First-principles data

gaseous SnMeCl, name: chloro(methyl)tin by ωB97X-D3(BJ) => zero-point energy 0.981 eV, lowest harmonic wavenumber 57 cm-1, highest harmonic wavenumber 3153 cm-1
CH2CHCHCH2O(a) → CH2CHCCH2O(a) + H(a) on the Ru(10-15) facet by RPBE//rev-vdW-DF2 (remark: not checked against measurements) => reaction energy (each species adsorbed separately) 0.56 eV
bixbyite In2O3 [Ia-3], substitutional Ce on the In site, Wyckoff position 24d, coordinated by 6 O at an average distance of 2.19 Å by DD-RSH-CAM (remark: a lower state may be missing; a further charge may be stable; not checked against measurements) => highest stable charge 1 e, lowest stable charge 0.00 e
gas-phase unimolecular decomposition of the BF(NH2) cation to the BF cation and neutral NH2 by ωB97M-V//ωB97X-D3(BJ) (remark: not checked against measurements) => dissociation energy at 0 K 7.31 eV
WF6 adsorption complex on clean W(110), coverage 0.88 per nm², reacted: split into WF5 (on W) and F (on W), 1 W-F bond opened by r²SCAN+rVV10 (remark: this method missed its lab check; other products may be lower) => reactive adsorption energy from the gas (negative if exothermic) -3.69 eV
amorphous TiO2 with 4.1 OH per nm², reaction Ru(chd)(CO)3 → Ru(chd)(CO)2* + CO (Ru(chd)(CO)3 = tricarbonyl(1,3-cyclohexadiene)ruthenium), 1.46 nm² cell, gas at 10 Pa by transition-state theory on r²SCAN+rVV10 (remark: this method missed its lab check on sticking probabilities; a lower path may exist; one patch of a glass that a learned potential made) => log10 of the net rate per site in s⁻¹, ignoring competing reactions (150 °C) -10.6, log10 of the net rate per site in s⁻¹, ignoring competing reactions (250 °C) -8.8, log10 of the net rate per site in s⁻¹, ignoring competing reactions (350 °C) -7.5, log10 of the net rate per site in s⁻¹, ignoring competing reactions (450 °C) -6.6
gaseous Ru(CO)2(N2), name: dicarbonyl(dinitrogen)ruthenium by binary-encounter-Bethe (BEB) theory on Hartree-Fock orbitals with an ωB97M-V threshold (remark: not checked against measurements; Hartree-Fock's electronic state may differ from DFT's) => electron-impact ionization rate coefficient (Maxwellian electrons, kT = 2 eV) 8.1e-16 m³/s, electron-impact ionization rate coefficient (Maxwellian electrons, kT = 3 eV) 4.4e-15 m³/s, electron-impact ionization rate coefficient (Maxwellian electrons, kT = 5 eV) 2.1e-14 m³/s, electron-impact ionization rate coefficient (Maxwellian electrons, kT = 10 eV) 9.6e-14 m³/s
an O vacancy in amorphous InGaZnO4 of low density (4.75 g/cm³), 168-atom sample no. 2, Fermi level at the conduction band minimum, against ½O2 by HSE06 (relaxed in HSE06) (remark: a learned potential made the glass; not checked against measurements) => formation energy at the most stable site (charge +2) 3.09 eV, formation energy at the most stable site (charge 0) 2.47 eV
selenium vacancy in free-standing single-layer 1T-HfSe2 by rev-vdW-DF2 => most stable charge with Fermi level in mid gap 1 e
Pt [Fm-3m], kink in the A-type step on the (111) surface, using the kinked (15 13 23) surface without reconstruction, kink separation 12.5 Å, terraces of width 9.1 Å by DFT (PBEsol) (remark: the same calculation in r2SCAN+rVV10 missed its lab check; not converged with the slab's thickness or the k-mesh) => kink formation energy 194 meV, mean distance between thermal kinks (estimated at 25 °C for independent kinks) 270 nm, mean distance between thermal kinks (estimated at 200 °C for independent kinks) 17 nm, mean distance between thermal kinks (estimated at 400 °C for independent kinks) 4.2 nm
P21/c monoclinic phase of Hf0.5Zr0.5O2 with Ti dopants occupying 6.25% of cation sites, polar-phase (111) in-plane lattice, ε_∥ = 0%, this phase in its lowest-energy epitaxial orientation, single quasirandom Hf15Zr15Ti2O64 supercell by r²SCAN+rVV10 (remark: not checked against measurements; the monoclinic phase is strongly distorted) => energy relative to the polar Pca21 film 30.1 meV per formula unit
SiI2_ads → SiI_ads + I_ads on silicon-terminated CoSi2(111) by optB88-vdW//rev-vdW-DF2 (remark: not checked against measurements) => reaction energy (each species adsorbed separately) -0.21 eV
SiH4 at the β-Si3N4(0001) surface with F and NH densities of 6.0 and 6.0 per nm², adsorbed without dissociation, 0.67/nm² by HSE06-D3//r²SCAN+rVV10 (remark: not checked against measurements) => adsorption energy (negative if bound) -0.31 eV
thermal ALD of Mo on Mo(110) from Mo((CH3)3CN)2(N(CH3)2)2, then (CH3)3CNH2, doses: 10 Pa for 2 s then 100 Pa for 10 s, with 5 s purges by a mean-field microkinetic model on r²SCAN+rVV10//rev-vdW-DF2 (worse than guessing on published processes) (remark: this model missed its lab check; the model has no sink for the precursor's carbon, so any that stays limits growth; saturation is unsure, as dense layers rebuild the surface; no growth of Mo, with solid C favoured; that may be false, as this functional puts deposition too far uphill) => net Mo growth per cycle (100 °C) 0.00 atoms/nm², net Mo growth per cycle (200 °C) 0.00 atoms/nm²
bare TiN (100) substrate, surface Ti atom (bonded to 5 N, and to Cl of the adsorbate; level with the adsorbate-free surface's top heavy atom; one of 4 alike) beside intact adsorbed TaCl5, adsorption density 0.86 nm⁻² by r²SCAN on r²SCAN+rVV10 geometries => Bader charge of Ti (ground state) 1.82 e, Bader charge of Ti (with the core hole, counting its charge) 1.45 e
gaseous CuBr⁻, doublet, anion of: copper monobromide by ωB97X-D3(BJ) => Hirshfeld charge on the Cu atom -0.40 e, Hirshfeld charge on the Br atom -0.60 e, Hirshfeld spin population on the Cu atom 0.92, Hirshfeld spin population on the Br atom 0.08